* trigonal PtCoGe in P3m1, trigonal, neutral Co vacancy (4-fold site), 36 atoms per supercell: DFT-PBEsol (remark: doubtful) net μ_spin per cell 0.346 Bohr magnetons
* Mo3WAu8 in Imm2: WC (remark: doubtful: it includes the strain energy of another functional's geometry) ΔH_mix relative to MoAu2 (Cmcm) and WAu2 (Cmcm) -1.195 meV atom⁻¹
* trigonal ordered In0.75Ga0.25As in P3m1, trigonal, (11-20) surface, 4.2 Å slab: DFT-PBEsol EA 3.65 eV
* trigonal Ca3YAl8 in P3m1, trigonal, substitutional Sc impurity at the Ca site (next to 12 Al and 4 Ca), 1 out of 9: DFT-PBEsol electronic DOS in a window of about ±0.4 eV centered on the Fermi energy 0.542 states/eV per atom